Simulation summary

## Na2AgPO4 in I-42m, neutral P vacancy defect, 32-site supercell, all Δμ = 0 relative to the elemental phases
r2SCAN meta-GGA results
formation energy: 12.91 eV

## RhNi4Cu4 in I4/mmm
PET-OMat-S (machine-learned potential) results
volume: 11.6 Å³/atom

## Eu2OI2 in Ibam, P-for-O substitution, 1 out of 6
SOGGA11 results
net spin moment of the cell: 83 μB
largest spin moment on one atom: 6.567 μB

## NiPt5Al2 in I4/mmm
EAM (force field) results
remark: doubtful: the cell and its end members may not have kept one structure
energy of mixing from Ni3Al and Pt3Al in the Pm-3m structure: -41.48 meV/atom

## HfSn2SiO8 in Immm
HSE06 hybrid DFT results
computed band gap: 3.93 eV

## TiGaF6 in R-3, Co substituting for Ti, 1 in 4
r2SCAN meta-GGA results
net spin moment of the cell: 5 μB
largest spin moment on one atom: 2.712 μB

## PdAl3 in Pnma, Sn-for-Al substitution (9-fold site), 1 out of 24
WC results
remark: doubtful: it includes the strain energy of another functional's geometry
substitution energy: 0.50 eV

## K2HgSeTe in P21/m
r2SCAN meta-GGA results
hole mass (harmonic mean over directions): 0.386 m_e

## PbTe3 in P4/nmm, Se substituting for Te (next to 6 Te), 1 in 24
vdW-DF results
density of states within about 0.4 eV of the Fermi level: 0.439 states/eV per atom

## m-lanthanum orthoniobate, Ta-for-La substitution, 1 out of 4
GGA-PBEsol results
remark: doubtful
net spin moment of the cell: 0.240 μB
largest spin moment on one atom: 0.188 μB

## Au2Cu3 in Immm
r2SCAN meta-GGA results
volume: 14.0 Å³/atom

## AuSb in Pnma, Bi-for-Sb substitution, 1 out of 16
DFT-LDA results
density of states within about 0.4 eV of the Fermi level: 0.368 states/eV per atom

## CaMnSb2(100) in P4/nmm, 6.4 Å thin film
GGA-PBEsol results
remark: not the ground state
net magnetic moment: 0.57 μB/atom

## NbCo3C4 in Pm-3m
r2SCAN meta-GGA results
remark: doubtful: the cell and its end members may not have kept one structure
energy of mixing from NbC and CoC in the Fm-3m structure: 114.1 meV/atom

## Ni2GeO4 in Fd-3m, Bi substituting for Ni, 1 in 8
HSE06 hybrid DFT results
remark: doubtful: the moment doesn't fit the electron count, so bands are partly filled on this k-mesh
computed widest gap near the Fermi level: 2.882 eV
computed gap between filled and empty levels: 0.000 eV
net spin moment of the cell: 13.5 μB
largest spin moment on one atom: 1.697 μB

## Y5N in R-3m
HSE06 hybrid DFT results
remark: doubtful: it includes the strain energy of another functional's geometry
formation energy: -0.55 eV/atom

## Nb3Te2 in I4/mmm, atomically thin sheet, 1-layer-thick film
rev-vdW-DF2 results
work function: 4.05 eV

## NbNi2Al in P4/mmm, Au-for-Ni substitution, 12.5% Au substitution
r2SCAN meta-GGA results
lattice constant a: 2.806 Å
lattice constant c: 6.780 Å
mean distance from the doped site to its 13 nearest neighbours: 2.748 Å
change in volume per atom: 3.863 %

## δ-AuSn, Y-for-Au substitution, 1 out of 16
r2SCAN meta-GGA results
lattice constant a: 4.365 Å
lattice constant c: 5.705 Å
mean distance from the doped site to its 8 nearest neighbours: 3.040 Å
change in volume per atom: 2.338 %

## La2Co2Ge2N in C2/m, (010) surface, 7.9 Å film
DFT-LDA results
work function: 3.90 eV

## BaLaAu4 in P6/mmm
GGA-PBEsol results
volume: 25.5 Å³/atom

## NaCrSe2 in P-3m1, neutral Se vacancy, 36-atom cell
DFT-LDA results
net spin moment of the cell: 29 μB
largest spin moment on one atom: 3.332 μB

## La2PdNi3As4 in P-4m2, neutral As on the Ni site (4-fold site), supercell size: 30 atoms
r2SCAN meta-GGA results
density of states within about 0.4 eV of the Fermi level: 0.403 states/eV per atom

## CrNbCN(11-20) in R3m, 6.1 Å thin film
HSE06 hybrid DFT results
remark: doubtful: it includes the strain energy of another functional's geometry
surface energy: 3.69 J/m2